[HSE] theta-aluminium oxide, H–Hf defect pair (Hᵢ–Hf_Al), charge -1, spin 1/2, on the Al site with 6 O at a mean 1.93 Å, about Cs symmetry, nucleus: Al with 6 O at 1.86 to 2.06 Å, 3.13 Å from the atom with the most spin, mean of 2 alike (remark: the isotropic part lacks core polarization): smallest-magnitude principal value of the ²⁷Al hyperfine tensor = 18.5 MHz, aluminum-27 A-tensor principal value ranked second by magnitude = 18.6 MHz, principal ²⁷Al hyperfine coupling of largest magnitude = 21.5 MHz
[HSE] w-aluminium nitride, W replacing Al (W_Al), charge -1, spin 2, about Cs symmetry, nucleus: Al with 4 N at 1.85 to 1.91 Å, 3.07 Å from the atom with the most spin (remark: sensitive to the k-mesh; the isotropic part lacks core polarization): smallest-magnitude principal value of the ²⁷Al hyperfine tensor = 7.31 MHz, aluminum-27 A-tensor principal value ranked second by magnitude = 7.39 MHz, principal ²⁷Al hyperfine coupling of largest magnitude = 9.71 MHz